First-principles data

Formula; Symmetry; Case; Theory; net magnetic moment of the vacancy supercell relative to the pristine supercell [μB]
Ga₃AlP₄; I-42m; neutral aluminum-site vacancy; r2SCAN; 3
LaSiTe₃; P2₁/c; neutral silicon-site vacancy; r2SCAN+rVV10; 0.00
Ti₅Al₂C₃; R-3m; neutral aluminum-site vacancy; r2SCAN; 0.07
Sc₆SiS₄; Cmcm; neutral sulfur-site vacancy; r2SCAN; 0.00